r2SCAN+rVV10 gives La<sub>2</sub>S<sub>3</sub> (lanthanum sulfide) in Pnma a Wulff-shape surface energy Σγ_hkl A<sub>hkl</sub>/ΣA_hkl of 0.84 J m-2, a relative area of the most exposed facet family in the Wulff construction of 30 %, a flatness of the Wulff polyhedron of 1.16, an elongation of the equilibrium crystal shape of 1.31, a sphericity (Wulff construction) of 0.93 and a formation energy of a 5 nm nanoparticle of -2.370 eV atom⁻¹. GGA-PBEsol gives the (10-2) surface of Ni2GaSi in P21/m (no spin) a surface energy of 1.8 J m-2.